crystal  space group  system  method  result
Fe13Co3  P4/mmm  -  LDA  net moment 2.4 μB per atom
Ge2SeTe  Cm  -2% biaxial strain in the (010) plane  SevenNet-l3i5 (machine-learned potential)  volume 25 Å³ per atom
CsRbSr₂Cl₆  Amm2  -  r2SCAN  volume 33 Å³ per atom
MoW₃S₈  Imm2  -1.6% biaxial strain in the (001) plane  optB88-vdW  hole mass (harmonic mean over directions) 0.609 m_e
Sb₂Si₃O₉  P6₃/m  -  PBE+D3  theoretical band gap 3.9 eV
In₄GaAlSb₆  P3m1  -  PET-MAD-S 1.6 (machine-learned potential)  elastic constant C44 17.82 GPa; Poisson's ratio (Hill average) 0.285; Vickers hardness (empirical estimate) 3.400 GPa; longitudinal speed of sound in a polycrystal 3.729 km/s; transverse speed of sound in a polycrystal 2.043 km/s; elastic Debye temperature 211.4 K
gadolinium scandate  P3m1  -  rSCAN  net moment 1.4 μB per atom
Rb₂SnBr₄Cl₂  I4/mmm  -  GW (G0W0@PBE)  theoretical smallest direct gap 3.513 eV
Mg₆N₂PSb  P4/mmm  -  HSE06@PBE  theoretical smallest direct gap 2.001 eV
LiSbS₂  R3̄m  -  PET-OMAD-S (machine-learned potential)  energy of formation -0.7 eV per atom
LuAP  P6₃/mmc  -  PET-OMat-S (machine-learned potential)  lowest optical phonon at the zone centre (negative if imaginary) 80.02 cm⁻¹
Ba₄Co₃F₁₄  P6̄2m  -  PBE+U  largest spin moment on one atom 2.770 μB